Calculated properties

According to optB88-vdW on rev-vdW-DF2 geometries, an ordered monolayer of the carboxylic acid C7H6O2 (R-COOH → RCOO* + ½ H2, R = phenyl) on bare Cu(111) surface (4.55 molecules per nm², 2 per cell) (remark: this kind of calculation missed its lab check; such changes were mostly too negative; noisy by about 0.05 eV) has a Φ_coated − Φ_uncoated of -1.35 eV.